| Compound | Space group | Case | Theory | Result |
|---|---|---|---|---|
| hafnium oxide | Pca2_1, No. 29 | defect pair of a Mg substitutional on Hf and a La substitutional on Hf (Mg_Hf–La_Hf) | r2SCAN meta-GGA | (0/-1) acceptor level above the valence band 0.22 eV; (-1/-3) transition level above the valence band 0.91 eV |
| Ge(TeO3)2 | P2_1/c, No. 14 | O vacancy (V_O), Wyckoff 4e, x = 0.19, y = 0.09, z = 0.24 | HSE06 hybrid DFT | (+2/+1) double donor level above the valence band 2.28 eV; (+2/+1) double donor level below the conduction band 3.09 eV; (+1/0) donor level above the valence band 2.45 eV; (+1/0) donor level below the conduction band 2.93 eV |